compound & symmetry & case & theory & result & measured \\
\hline
BN & F-43m & - & RS-DDH & threshold energy for strong absorption (10 per micrometer) 11.08 eV; reflectance R at λ = 589 nm 11.41 %; optical constant n at 589 nm 2.020; imaginary refractive index (589 nm) 0.000; optical constant n at 193 nm 2.173; imaginary refractive index (193 nm) 0.000 & refractive index = 2.117 (zincblende, nominally at 540-590 nm) \\
double perovskite NbLaCa$_{2}$O$_{6}$ & - & uniaxial [001] strain of +0.5% & r2SCAN & m$_{e}$* 1.17 m₀ & - \\